* van der Waals stack of 4 WSe$_2$ monolayers in the order AbA, BcB, CaC, BcB, site letters run upward through the stack, cations lowercase and anions uppercase: r2SCAN+rVV10 spacing between the facing atomic planes of layers 1 and 2 (from the bottom) 3.281 Å, spacing between the facing atomic planes of layers 2 and 3 (from the bottom) 3.274 Å, spacing between the facing atomic planes of layers 3 and 4 (from the bottom) 3.279 Å
* a 6-layer stack of WS2 in AbA BcB CaC AbA BcB CaC stacking, sites lettered from the bottom, anions in capitals: rev-vdW-DF2 (remark: not checked against measurements) spacing between the facing atomic planes of layers 1 and 2 (from the bottom) 3.051 Å, spacing between the facing atomic planes of layers 2 and 3 (from the bottom) 3.051 Å, spacing between the facing atomic planes of layers 3 and 4 (from the bottom) 3.050 Å, spacing between the facing atomic planes of layers 4 and 5 (from the bottom) 3.051 Å, spacing between the facing atomic planes of layers 5 and 6 (from the bottom) 3.052 Å